Computed values

crystal & theory & remark & double donor level (+/2+) above E$_{v}$ [eV] & double donor level (+/2+) below E$_{c}$ [eV] & (+2/+1) charge transition level relative to the vacuum level [eV] & donor level (0/+) above E$_{v}$ [eV] & donor level (0/+) below E$_{c}$ [eV] & (+1/0) charge transition level relative to the vacuum level [eV] \\
\hline
Ga on Se's site in free-standing monolayer GaSe & r²SCAN+rVV10 & such values missed their lab check & -0.55 & 3.14 & -6.63 & 0.38 & 2.21 & -5.70 \\